Simulation summary

C-type O3Y2, Ca_Y-N_O | HSE06 | (-/2-) thermodynamic transition level above the valence band edge: 3.05 eV | (-/2-) thermodynamic transition level below the conduction band edge: 2.61 eV
Cd3SSe2 (Cc), vanadium-for-Cd substitution, Wyckoff site 4a, x = 0, y = 0.08, z = 0 | HSE06 | (+/0) thermodynamic transition level above the valence band edge: 1.38 eV | (+/0) thermodynamic transition level below the conduction band edge: 0.31 eV
Y3Au3Bi4 (I-43d), Au on Y's site | HSE06 (remark: further charges may be stable) | (0/-) thermodynamic transition level above the valence band edge: 0.00 eV | (0/-) thermodynamic transition level below the conduction band edge: 0.74 eV | (-/2-) thermodynamic transition level above the valence band edge: 0.03 eV | (-/2-) thermodynamic transition level below the conduction band edge: 0.72 eV
CdZnSe2 (P3m1), Al on Zn's site | HSE06 | (+/0) thermodynamic transition level above the valence band edge: 1.74 eV | (+/0) thermodynamic transition level below the conduction band edge: 0.02 eV
YAM (Al2O9Y4), point defect Va_Al, Wyckoff 4e, x = 0.22, y = 0.18, z = 0.63 | r2SCAN with HSE06 band edges (remark: further charges may be stable) | (0/3-) thermodynamic transition level above the valence band edge: 2.46 eV | (0/3-) thermodynamic transition level below the conduction band edge: 3.57 eV
HP3-S2Si, point defect B_Si | HSE06 (remark: further charges may be stable) | (+/-) thermodynamic transition level above the valence band edge: 1.00 eV | (+/-) thermodynamic transition level below the conduction band edge: 3.20 eV
sinoite (N2OSi2), B_Si-O_N | PBE0 | (+/0) thermodynamic transition level above the valence band edge: 0.41 eV | (0/2-) thermodynamic transition level above the valence band edge: 6.11 eV
c-Si, Pt_Si-Li_i | HSE06 | (+/0) thermodynamic transition level above the valence band edge: 0.48 eV | (+/0) thermodynamic transition level below the conduction band edge: 0.66 eV | (0/-) thermodynamic transition level above the valence band edge: 0.87 eV | (0/-) thermodynamic transition level below the conduction band edge: 0.27 eV
NASICON-type NaO12P3Sn2 (R-3c), point defect Al_Sn | HSE06 (remark: further charges may be stable) | (0/-) thermodynamic transition level above the valence band edge: 0.75 eV | (0/-) thermodynamic transition level below the conduction band edge: 4.61 eV
CN2Zn (I-42d), point defect Mg_Zn | r2SCAN with HSE06 band edges (remark: further charges may be stable) | (+/0) thermodynamic transition level above the valence band edge: 0.22 eV | (+/0) thermodynamic transition level below the conduction band edge: 4.68 eV
BeO3Zn2 (Imm2), point defect H_i | r2SCAN with HSE06 band edges | (+/0) thermodynamic transition level above the valence band edge: 3.52 eV | (+/0) thermodynamic transition level below the conduction band edge: 0.06 eV
β-Ga2O3 (C2/m), C_O-H_i | HSE06 (remark: C_O–H_i(+5) may not be converged; the host may rearrange around C_O–H_i(+5)) | (5+/3+) thermodynamic transition level above the valence band edge: 1.54 eV | (5+/3+) thermodynamic transition level below the conduction band edge: 2.65 eV
MgO6Sr2W (I4/m), point defect Nd_Sr | r2SCAN with HSE06 band edges (remark: further charges may be stable; 4f levels left out) | (+/0) thermodynamic transition level above the valence band edge: 3.70 eV | (+/0) thermodynamic transition level below the conduction band edge: 0.76 eV
AlSbTeZn (R3m), point defect Va_Sb | DD-RSH-CAM (remark: further charges may be stable) | (3+/+) thermodynamic transition level above the valence band edge: 0.37 eV | (3+/+) thermodynamic transition level below the conduction band edge: 1.91 eV | (+/-) thermodynamic transition level above the valence band edge: 0.99 eV | (+/-) thermodynamic transition level below the conduction band edge: 1.29 eV | (-/3-) thermodynamic transition level above the valence band edge: 1.65 eV | (-/3-) thermodynamic transition level below the conduction band edge: 0.63 eV
ordered Ga0.5Al0.5F3 (R-3), point defect Va_Ga | r2SCAN with HSE06 band edges | (2-/3-) thermodynamic transition level above the valence band edge: 6.27 eV | (2-/3-) thermodynamic transition level below the conduction band edge: 2.66 eV
F4Zr (P2_1/c), point defect F_i | r2SCAN with HSE06 band edges | (+/0) thermodynamic transition level above the valence band edge: 1.55 eV | (+/0) thermodynamic transition level below the conduction band edge: 6.29 eV | (0/-) thermodynamic transition level above the valence band edge: 2.42 eV | (0/-) thermodynamic transition level below the conduction band edge: 5.42 eV
alpha-Al2O3 (R-3c), Ga_Al-H_i | r2SCAN (remark: some electrons of Ga_Al–H_i(-2) may be the host's own; Ga_Al–H_i(-3) has rearranged away from the named sites; some electrons of Ga_Al–H_i(-3) may be the host's own) | (2-/3-) thermodynamic transition level above the valence band edge: 7.24 eV
NdSF (P4/nmm), interstitial H | DD-RSH-CAM (remark: further charges may be stable; 4f levels left out) | (+/-) thermodynamic transition level above the valence band edge: 2.60 eV | (+/-) thermodynamic transition level below the conduction band edge: 0.04 eV
F3Y (P6_3/m), point defect S_F | HSE06 (remark: further charges may be stable) | (3+/2+) thermodynamic transition level above the valence band edge: 2.90 eV | (3+/2+) thermodynamic transition level below the conduction band edge: 7.53 eV | (2+/+) thermodynamic transition level above the valence band edge: 3.42 eV | (2+/+) thermodynamic transition level below the conduction band edge: 7.01 eV | (+/0) thermodynamic transition level above the valence band edge: 4.10 eV | (+/0) thermodynamic transition level below the conduction band edge: 6.33 eV
Ca2PdO4 (Pbam), interstitial Pd | HSE06 | (2+/+) thermodynamic transition level above the valence band edge: 0.62 eV | (2+/+) thermodynamic transition level below the conduction band edge: 1.82 eV | (+/0) thermodynamic transition level above the valence band edge: 1.79 eV | (+/0) thermodynamic transition level below the conduction band edge: 0.65 eV
InLiSe2 (Pna2_1), point defect Ni_Li | HSE06 | (+/0) thermodynamic transition level above the valence band edge: 1.48 eV | (+/0) thermodynamic transition level below the conduction band edge: 1.17 eV
LiNbO3-type ZnGeO3 (R3c), Al on Ge's site | r2SCAN with HSE06 band edges (remark: further charges may be stable) | (0/-) thermodynamic transition level above the valence band edge: 0.73 eV | (0/-) thermodynamic transition level below the conduction band edge: 2.94 eV
NaCl-type SSr, point defect O_S | DD-RSH-CAM | (2+/0) thermodynamic transition level above the valence band edge: 0.90 eV | (2+/0) thermodynamic transition level below the conduction band edge: 3.37 eV
O6Sc2W (P4_2/mnm), point defect Sc_W | DD-RSH-CAM (remark: further charges may be stable) | (-/2-) thermodynamic transition level above the valence band edge: 0.83 eV | (-/2-) thermodynamic transition level below the conduction band edge: 4.04 eV | (2-/3-) thermodynamic transition level above the valence band edge: 1.94 eV | (2-/3-) thermodynamic transition level below the conduction band edge: 2.93 eV